compound & space group & system & functional & remark & result \\
\hline
monoclinic CsRbH$_{2}$Br$_{2}$Cl$_{2}$ & C2, #5 & - & HSE & - & formation energy per atom -1.26 eV/atom \\
CrIr5 & P4/mmm & (110) surface, 5.7 Å film & GGA-PBEsol & doubtful & density of states within about 0.2 eV of the Fermi energy 1.396 states/eV per atom; spin polarization near the Fermi level 2.29 %; max. atomic spin moment m$_{s}$ 1.796 Bohr magnetons \\
tetragonal V$_{3}$Mo$_{2}$Pd & P4/mmm, #123 & Mo$_{\mathrm{V}}^{0}$ (next to 8 Mo and 6 V), calculated in a cell of 24 atoms & HISS & - & density of states within about 0.4 eV of the Fermi energy 0.683 states/eV per atom \\
monoclinic Pd$_{3}$Ag$_{2}$Sn & P2/m, #10 & (001) surface, t$_{film}$ = 6.9 Å & r²SCAN & - & vacuum work function 4.57 eV \\